DFT results

| Crystal | Theory | Remark | Upper bound on log10(k∞/s⁻¹) at 200 °C | Upper bound on log10(k∞/s⁻¹) at 300 °C | Upper bound on log10(k∞/s⁻¹) at 400 °C |
|---|---|---|---|---|---|
| gas-phase reaction Pb(NEtMe)2 → Pb(NEtMe) + NEtMe | a collision-limit estimate on CCSD(T)//PBE0-D3(BJ) | not checked against measurements | -1.5 | 2.3 | 4.9 |
| gas-phase reaction [NiI2]2 → 2 NiI2 | a collision-limit estimate on r2SCAN-D4//PBE0-D3(BJ) | not checked against measurements; a ground state's spin is unsure | 3.6 | 6.1 | 7.8 |